First-principles data

NiAs-type BiNi (space group P63/mmc), (10-10) surface, 10.7 Å film by PBE => E_vac − E_F 4.13 eV
rhombohedral CSi₃(11-20) slab (space group R3m, no. 160), slab thickness = 6.7 Å by PBEsol => E_vac − E_F 4.81 eV
B1 zinc(II) oxide(110) slab, slab thickness = 9.2 Å by PW91 => E_vac − E_F 5.27 eV [observed: ZnO (wurtzite, P63mc): work function 4.5 eV (nominal, varies with doping and surface)]
trigonal Nb₃VC₂(11-20) slab (space group P3m1, no. 156), slab thickness = 9.3 Å by PBEsol => E_vac − E_F 3.40 eV
Co2GeSi (space group P21), (001) surface, 9.0 Å film by LAK => E_vac − E_F 4.50 eV
Ta, (110) film, about 14 Å thick, with W for the outermost Ta by PBEsol => E_vac − E_F 4.81 eV
orthorhombic HfZr₂Ni₃Al₃(010) slab (space group Amm2, no. 38), slab thickness = 11.9 Å by PBE => E_vac − E_F 3.72 eV
orthorhombic NbMo(100) slab (space group Cmmm, no. 65), slab thickness = 4.8 Å by PBE => E_vac − E_F 3.63 eV
Cu2Sb-type dimanganese arsenide(001) slab, slab thickness = 19.0 Å by PBE => E_vac − E_F 3.57 eV
InGaSSe, neutral vacancy on the gallium sublattice (VGa) in a sheet, simulation box of 36 atoms by PBEsol (remark: doubtful) => E_vac − E_F 5.75 eV
C14 ZrMn₂(10-10) slab (space group P6₃/mmc, no. 194), slab thickness = 4.2 Å by r2SCAN+rVV10 (remark: doubtful) => E_vac − E_F 3.68 eV
tetragonal ThGaSi(100) slab (space group I-4m2, no. 119), slab thickness = 6.2 Å by r2SCAN => E_vac − E_F 3.77 eV